First-principles data

## gas-phase dissociative ionization e⁻ + Hf(CF3)(NMe2)3 → Hf(CF3)(NMe2)2⁺ (rearranged) + NMe2 + 2 e⁻
ωB97M-V//ωB97X-D3(BJ) results
remark: not checked against measurements
thermochemical threshold at 0 K: 8.48 eV

## am-Ga2O3, Ga atom (bonded to 5 O at 1.87 to 2.04 Å), defect-free, quenched sample 8
r2SCAN with semicore states results
remark: such values missed their lab check; a learned potential made the glass; the sign means little, as η is near 1
⁷¹Ga NMR quadrupolar coupling parameter C_Q: 9.1 MHz

## HF2⁻-induced splitting of Si(OH)2F-OSiH3 (SiO2 model cluster) at its Si–O bond under aqueous conditions, no further explicit waters, etchant at 1 mol/L, associative path
LC-ωPBE-D3(BJ)/SMD//B3LYP-D4 results
remark: this method missed its lab check; the change with temperature is unreliable; with so few waters the barrier may be far off
log10 of the per-bond transition state theory rate in s⁻¹ at 80 °C in 1 M etchant: 6.7

## a-InGaZnO (In:Ga:Zn = 1:4:1), O atom (bonded to 1 In, 1 Ga and 1 Zn; 3.32 Å from the defect) at an O vacancy holding one H (charge -1; as H on metal; the missing O was bonded to 1 In and 2 Ga; nearest metals In at 1.8 Å, Ga at 1.8 Å, Ga at 2.4 Å, Ga at 3.2 Å and Ga at 3.3 Å)
HSE06 on r2SCAN geometries results
remark: such values missed their lab check; a learned potential made the glass; metals trap two of the electrons, and in HSE06 such forms are almost never as stable as charge +1
¹⁷O C_Q: 5.30 MHz

## NH3-assisted hydrolysis of the Si–O bond in the SiO2 cluster model Si(OH)F2-OSi(OH)3 in aqueous solution, 3 further explicit waters, etchant at 1 mol/L, associative path
r2SCAN-D4/SMD//B3LYP-D4 results
remark: this method missed its lab check
ΔG of the reactant complex vs. separated reactants (25 °C): -28.0 kJ mol⁻¹
Gibbs free energy of the first transition state (Si-O bond formation and H transfer) relative to the separated reactants at 25 °C: -2.3 kJ mol⁻¹
Gibbs free energy of the intermediate (adduct) relative to the separated reactants at 25 °C: -37.5 kJ mol⁻¹
relative free energy of TS2 at 25 °C (Si-O cleavage, separated reactants taken as zero): 11.8 kJ mol⁻¹
free energy of the product complex with respect to the isolated reactants at 25 °C: -15.1 kJ mol⁻¹

## amorphous In-Ga oxide (In:Ga = 1:1), O atom (bonded to 3 In and 1 Ga; 3.02 Å from the defect) at an O vacancy holding one H (charge -1; as H on metal; the missing O was bonded to 1 In and 3 Ga; nearest metals In at 1.5 Å, Ga at 1.7 Å, Ga at 2.1 Å, Ga at 2.7 Å and Ga at 3.0 Å)
r2SCAN results
remark: such values missed their lab check; a learned potential made the glass; metals trap two of the electrons, and in HSE06 such forms are almost never as stable as charge +1; includes a lasting rearrangement of the glass
¹⁷O C_Q: 4.47 MHz
EFG asymmetry parameter η: 0.07

## dissociation of adsorbed CH3OH into adsorbed CH2OH and H on O-precovered Ru(0001) (11.8 O atoms per nm²), 1.02 nm² cell
optB88-vdW//rev-vdW-DF2 results
remark: the same calculation in rev-vdW-DF2 missed its lab check on clean surfaces' barriers; the barrier may be too high, as the path starts above the reactants' lowest state
E_a from the adsorbed reactant: 1.37 eV
reverse activation energy relative to the separately adsorbed products: 0.61 eV
apparent activation energy relative to the gas-phase reactant: 0.56 eV
TS energy shift, covered minus clean surface, gas-referenced: 0.57 eV

## amorphous InGaZnO4 bearing 6.9 OH groups per square nanometer, surface O atom (bonded to H and In, and to In of the adsorbate; 0.4 Å above the adsorbate-free surface's top heavy atom) beside intact adsorbed (3-dimethylaminopropyl)dimethylindium, coverage 0.86 per nm²
r2SCAN ΔSCF on r2SCAN+rVV10 geometries results
remark: its lab check passed, but had no case like this; one small patch, and a learned potential made the glass; the surface is metastable, as it has a lower form; partly dissociated, with a bond stretched by over 18%; a bond of the surface opens
BE(O 1s) relative to E_vac of the surface prior to adsorption (single-line experimental calibration): 536.17 eV
O 1s relative binding energy (substrate line set to zero): 1.62 eV
O 1s XPS shift due to initial-state effects, measured from the substrate's own peak: 0.55 eV
O 1s core-level shift from the substrate line (final-state part only): 1.07 eV

## a-InGaZnO (In:Ga:Zn = 1:2:1), Ga atom (bonded to 4 O; 2.88 Å from the defect) at an O vacancy (charge +2; the missing O was bonded to 2 Ga and 1 Zn; nearest metals Ga at 2.5 Å, Zn at 2.7 Å, Ga at 2.7 Å, Ga at 2.9 Å and Ga at 3.1 Å)
r2SCAN results
remark: not checked against measurements; a learned potential made the glass; without the cell's charged background, about 0.2 eV higher per unit of positive charge; with the core hole its sign may differ
Ga 1s XPS binding energy shift (initial-state approximation) referenced to the mean of all Ga sites in the defect-free film: 0.19 eV
Ga 1s binding energy shift in the initial-state approximation, relative to the same atom without the defect: 0.12 eV

## Si_Ga-doped α-Ga2O3 (R-3c) at 3.12% Ga-site occupancy (1.3×10^21 cm^-3), periodic array of neutral dopants, at the undoped r2SCAN lattice, no spin-orbit coupling
HSE06 on r2SCAN geometries results
remark: this method missed its lab check
calculated doping-induced band gap change between the host-like band edges: -0.183 eV

## m-hafnium(IV) oxide, nearest-neighbor H_i–Sc_Hf pair, in its lowest form at each charge
HSE06 results
remark: the pair may not be bound; not checked against measurements
(0/2−) thermodynamic transition level above the valence band edge: 4.37 eV
pressure derivative of the (0/-2) level position above the valence-band maximum: 14 meV/GPa
∂(E_CBM − ε(0/-2))/∂P: -13 meV/GPa

## polar orthorhombic HfO2 (space group Pca2_1) with 3.12% of the cations replaced by Ba and 3.12% by W, stress-free, one quasi-random Hf30BaWO64 cell, lowest unconstrained path found for polarization reversal in 32 formula units
HSE06 on r2SCAN+rVV10 geometries results
calculated band gap (at the transition state): 4.32 eV

## aqueous oxidation of the Si-H bond of Si(OH)-H on an edge of a ten-atom cage cut from silicon and capped with H, as on a (100) face (a cluster model of silicon) by ClO⁻, 3 further explicit waters, etchant at 1 mol/L, multistep oxidation
r2SCAN-D4/SMD//B3LYP-D4 results
remark: this method missed its lab check
ΔG of the reactant complex vs. separated reactants (25 °C): 10.3 kJ mol⁻¹
free energy of the Si–O bond-forming transition state TS1 relative to the isolated reactants at 25 °C: 30.9 kJ mol⁻¹
Gibbs free energy of the intermediate (adduct) relative to the separated reactants at 25 °C: 26.4 kJ mol⁻¹
ΔG of TS2 relative to the separated reactants (H–O formation, Si–H and O–Cl cleavage, 25 °C): 20.2 kJ mol⁻¹
free energy of the product complex with respect to the isolated reactants at 25 °C: -404.0 kJ mol⁻¹

## free sheet of graphene, one impact of a neutral 50 eV Ar atom, incident at 75° from the normal, on a line that passes 1.77 Å from C at the top and 1.39 Å from C at the top, slab at 0 K, depths below the host's highest atom, negative above it
r2SCAN molecular dynamics results
remark: one trajectory, not a mean
depth of the projectile at t = 25.9 fs: -2.49 angstrom
depth of the projectile at t = 30.1 fs: -2.34 angstrom
depth of the projectile at t = 50.7 fs: -1.94 angstrom
depth of the projectile at t = 69.2 fs: -2.20 angstrom
depth of the projectile at t = 91.2 fs: -2.93 angstrom
depth of the projectile at t = 113.1 fs: -3.73 angstrom

## TaSi2 (tantalum disilicide) (P6_222), vacancy-mediated Rh diffusion, on Si's site, paired with a vacancy of Si, rich limits set by the pure elements or spontaneous vacancies, ignoring other compounds
r2SCAN results
remark: this method missed its lab check; diffusion in real samples may be far faster
Ta-rich activation energy for diffusion via equilibrium vacancies: 1.99 eV
Si-rich activation energy for diffusion via equilibrium vacancies: 2.68 eV

## nitrogen dangling bond with two Si neighbours and one Al neighbour plus an added H atom, near the interface of Si3N4 grown on the polar faces of Al0.25Ga0.75N, 1.1 Å into the amorphous Si3N4 from interface 1, the metal face, (0001), of Al0.25Ga0.75N against Si3N4
HSE06 results
remark: one site in one model; shallow levels aren't counted; a lower structure may be missing
equilibrium defect charge state across the full band gap of Al0.25Ga0.75N: 0.00 e

## P-doped anatase TiO2 (4 P on Ti sites and 1 Ti vacancy per 16 formula units), lowest arrangement found, stress-free, space group P1, the ideal anatase cell's axes a ≤ b, single domain at 0 K and fixed strain
r2SCAN+rVV10 with PBEsol's Born charges and ε∞ results
remark: this method missed its lab check
differential permittivity along a averaged over fields from −1 to +1 MV/cm: 30.7
change in a-axis polarization from 0 to 1 MV/cm for the field polarity with the smaller response: 2.60 μC/cm2
stored energy density at 1 MV/cm along a (stiffer field polarity): 1.28 J/cm³
field-induced polarization along a at 1 MV/cm (softer sense): 2.66 μC/cm2
energy-storage density W at E = 1 MV/cm (E ∥ a, softer sense): 1.32 J/cm³

## zinc blende aluminium arsenide, nearest-neighbor H_i–Si_Al pair, charge 0, atom: As with 3 Al at 2.46 Å and 1 Si at 2.84 Å, 2.8 Å from the defect
r2SCAN ΔSCF results
remark: such values missed their lab check; one k-point can split like atoms by about 0.3 eV
E_B(As 3d) − E_B(As 3d, perfect crystal): -0.37 eV
initial-state term of ΔE_B(As 3d) (defective minus perfect crystal): -0.22 eV
screening contribution to the As 3d binding-energy shift with respect to the pristine crystal: -0.15 eV

## amorphous Ru30W45C25, melt-quenched
PBEsol results
remark: a learned potential made the glass
DOS at the Fermi level: 0.59 states/(eV atom)

## amorphous In-Zn mixed oxide with a molar In-to-Zn ratio of 1:1, O atom (bonded to 4 Zn at 1.93 to 2.11 Å), defect-free, quenched sample 5
r2SCAN with semicore states results
remark: such values missed their lab check; a learned potential made the glass
¹⁷O C_Q: -3.77 MHz

## gas-phase reactant complex of Al(N(CH3)2)3 + CH3SH -> Al(N(CH3)2)2(CH3S) + HN(CH3)2 (protolysis), singlet
PBE0-D3(BJ)//ωB97X-D3(BJ) results
remark: not checked against measurements
ΔH(298 K) relative to separated reactants: -49.3 kJ mol⁻¹

## a-InGaZnO (In:Ga:Zn = 2:1:2), O atom (bonded to 2 Ga and 2 Zn; 3.31 Å from the defect) at an O vacancy holding two H (charge +2; as one H on metal and a hydroxyl; the missing O was bonded to 2 In and 1 Zn; nearest metals In at 1.8 Å, Zn at 2.5 Å, Zn at 2.7 Å, In at 2.8 Å and Zn at 3.2 Å)
HSE06 on r2SCAN geometries results
remark: such values missed their lab check; a learned potential made the glass; the structure isn't a minimum in HSE06; includes a lasting rearrangement of the glass
¹⁷O C_Q: 1.79 MHz

## amorphous In-Ga-Zn oxide (In:Ga:Zn = 3:1:1), O atom (bonded to 2 In and 1 Ga; 2.72 Å from the defect) at an O vacancy with one H 2.8 Å away (charge -1; as H on metal; the missing O was bonded to 3 In and 1 Ga; the metals nearest to the vacant site are Ga at 1.4 Å, In at 2.0 Å, In at 2.5 Å, In at 3.6 Å and Ga at 3.9 Å)
r2SCAN results
remark: such values missed their lab check; a learned potential made the glass; metals trap two of the electrons, and in HSE06 such forms are almost never as stable as charge +1
¹⁷O C_Q: 3.78 MHz
EFG asymmetry parameter η: 0.37

## the gas-phase silylation Ti(CH3)Cl3 + SiHCl3 → Ti(SiCl3)(CH3)Cl2 + HCl
PBE0-D3(BJ)//ωB97X-D3(BJ) results
remark: not checked against measurements
enthalpy change of the reaction at 298 K: 168.1 kJ mol⁻¹